First-principles data

crystal, symmetry, lab value, theory, result
NiMn2O8, P-3, -, r2SCAN+U+rVV10 shifted to the HSE06 gap, refractive index n (λ → ∞) 2.50; high-frequency dielectric constant 6.24; refractive index at a wavelength of 589 nm 2.88; static electronic birefringence 0.032; birefringence (λ = 589 nm) 0.039; direct-transition absorption onset at α = 1 × 10⁴ cm⁻¹ 2.41 eV
C9H14N2O2, P21, -, r2SCAN+rVV10 shifted to the HSE06 gap, refractive index n (λ → ∞) 1.62; high-frequency dielectric constant 2.64; refractive index at a wavelength of 589 nm 1.64; static electronic birefringence 0.124; birefringence (λ = 589 nm) 0.134; νd 53
HfAs2O7, C2/c, -, r2SCAN shifted to the HSE06 gap, refractive index n (λ → ∞) 1.75; high-frequency dielectric constant 3.07; refractive index at a wavelength of 589 nm 1.77; static electronic birefringence 0.035; birefringence (λ = 589 nm) 0.038; νd 51
Cs3BaSr2Br9, P-3m1, -, r2SCAN+rVV10 shifted to the HSE06 gap, refractive index n (λ → ∞) 1.66; high-frequency dielectric constant 2.75; refractive index at a wavelength of 589 nm 1.69; static electronic birefringence 0.008; birefringence (λ = 589 nm) 0.009; νd 35
PbZrCl6, C2/m, -, r2SCAN+rVV10 shifted to the HSE06 gap, refractive index n (λ → ∞) 1.99; high-frequency dielectric constant 3.95; refractive index at a wavelength of 589 nm 2.06; static electronic birefringence 0.146; birefringence (λ = 589 nm) 0.180; νd 18
ZnAuO2, P-1, -, r2SCAN shifted to the HSE06 gap, refractive index n (λ → ∞) 2.54; high-frequency dielectric constant 6.43; refractive index at a wavelength of 589 nm 2.83; static electronic birefringence 0.406; birefringence (λ = 589 nm) 0.787; direct-transition absorption onset at α = 1 × 10⁴ cm⁻¹ 2.15 eV
Rb2DyAcSe4, P2/m, -, r2SCAN+rVV10 shifted to the HSE06 gap, refractive index n (λ → ∞) 2.21; high-frequency dielectric constant 4.90; refractive index at a wavelength of 589 nm 2.34; static electronic birefringence 0.107; birefringence (λ = 589 nm) 0.146; νd 12
C24H10Cr2F4O10P2, P-1, -, r2SCAN+rVV10 shifted to the HSE06 gap, refractive index n (λ → ∞) 1.89; high-frequency dielectric constant 3.56; refractive index at a wavelength of 589 nm 1.96; static electronic birefringence 0.184; birefringence (λ = 589 nm) 0.200; νd 16
SmYS2Br2, Pmm2, -, r2SCAN+rVV10 shifted to the HSE06 gap, refractive index n (λ → ∞) 2.12; high-frequency dielectric constant 4.49; refractive index at a wavelength of 589 nm 2.21; static electronic birefringence 0.115; birefringence (λ = 589 nm) 0.153; νd 17
Lu2SnAt2, R-3m, -, r2SCAN+rVV10 shifted to the HSE06 gap, refractive index n (λ → ∞) 3.45; high-frequency dielectric constant 11.9; refractive index at a wavelength of 589 nm 2.39; static electronic birefringence 0.738; birefringence (λ = 589 nm) 1.726; direct-transition absorption onset at α = 1 × 10⁴ cm⁻¹ 1.07 eV
Na2CaBiH, P4/mmm, -, r2SCAN shifted to the HSE06 gap, refractive index n (λ → ∞) 2.81; high-frequency dielectric constant 7.92; refractive index at a wavelength of 589 nm 3.65; static electronic birefringence 0.293; birefringence (λ = 589 nm) 0.846; direct-transition absorption onset at α = 1 × 10⁴ cm⁻¹ 1.99 eV
C12H11N3O2, P-1, -, r2SCAN+rVV10 shifted to the HSE06 gap, refractive index n (λ → ∞) 1.85; high-frequency dielectric constant 3.44; refractive index at a wavelength of 589 nm 1.94; static electronic birefringence 0.654; birefringence (λ = 589 nm) 0.811; direct-transition absorption onset at α = 1 × 10⁴ cm⁻¹ 3.63 eV
YAg2AsSe4, P2/m, -, r2SCAN shifted to the HSE06 gap, refractive index n (λ → ∞) 3.92; high-frequency dielectric constant 15.4; refractive index at a wavelength of 589 nm 5.54; static electronic birefringence 0.374; birefringence (λ = 589 nm) 1.186; direct-transition absorption onset at α = 1 × 10⁴ cm⁻¹ 1.04 eV
Na4Ti5O12, C2/m, -, r2SCAN shifted to the HSE06 gap, refractive index n (λ → ∞) 2.03; high-frequency dielectric constant 4.11; refractive index at a wavelength of 589 nm 2.08; static electronic birefringence 0.162; birefringence (λ = 589 nm) 0.181; νd 25
GeSe, Pmmn, GeSe (Pnma): refractive index 4.25 (at 589 nm), r2SCAN shifted to the HSE06 gap, refractive index n (λ → ∞) 4.90; high-frequency dielectric constant 24.0; refractive index at a wavelength of 589 nm 5.98; static electronic birefringence 1.749; birefringence (λ = 589 nm) 2.208; direct-transition absorption onset at α = 1 × 10⁴ cm⁻¹ 0.63 eV
C16H12N2O8Zn, Fdd2, -, r2SCAN+rVV10 shifted to the HSE06 gap, refractive index n (λ → ∞) 1.74; high-frequency dielectric constant 3.04; refractive index at a wavelength of 589 nm 1.79; static electronic birefringence 0.333; birefringence (λ = 589 nm) 0.373; νd 23